First-principles data

| Compound | System | Functional | Remark | Energy relative to the preferred form with site symmetry 3m [eV] | Mean nearest-neighbor distance of Ge [Å] | Shortest nearest-neighbor distance of Ge [Å] | Longest nearest-neighbor distance of Ge [Å] | Displacement of Ge from the lattice site [Å] |
|---|---|---|---|---|---|---|---|---|
| ZnO (hexagonal, P63mc) with 2.78% Ge occupancy on the Zn site (1.2×10²¹ cm⁻³) | periodic array of neutral dopants, at the undoped r2SCAN lattice, a competing form, site symmetry m | DFT-r2SCAN | not checked against measurements | 0.27 | 2.120 | 1.923 | 2.686 | 0.21 |